Computed values

MgZrCo2 [Fm-3m] by DFT (PBEsol) → lowest zone-center optical phonon frequency (negative if imaginary) 193.7 cm-1
AsNbO4 [P21], Ge at the As position (GeAs), 1 out of 4 by HISS → calculated largest energy gap near the Fermi level 2.930 eV, calculated energy gap between occupied and unoccupied states 2.930 eV, cell spin magnetic moment 1 Bohr magnetons, maximum spin magnetic moment on a single atom 0.160 Bohr magnetons